Calculated properties

crystal  space group  functional  N(EF) with SOC [per eV per atom]
KTlBi  C2/m  r2SCAN+rVV10  0.36
K6Au2HgO  C2/m  DFT-r2SCAN  0.28